Computed values

HSE06 on r2SCAN geometries gives nickel interstitial in amorphous Al3O3N (charge state q = -1, electron chemical potential at midgap, average over the cells' most stable sites) (remark: not checked against measurements; a learned potential made the glass) a solution energy referenced to the isolated Ni atom of 0.27 eV.
RPBE on r2SCAN geometries gives iridium in an interstitial position in hafnium(III) nitride [Fm-3m] (remark: not checked against measurements; it pushes an atom of N off its site) an Ir defect formation energy (reference: elemental bulk Ir) of 8.41 eV.
PBEsol on r2SCAN geometries gives a magnesium atom occupying a silicon lattice site in titanium carbosilicide [P6_3/mmc] (remark: not checked against measurements) a solution energy of Mg relative to bulk Mg and bulk Si of 1.69 eV.
RPBE on r2SCAN geometries gives a molybdenum atom occupying a silicon lattice site in zirconium disilicide [Cmcm] (most stable of the symmetry-inequivalent sites) (remark: not checked against measurements) a solution energy of Mo relative to bulk Mo and bulk Si of 1.78 eV.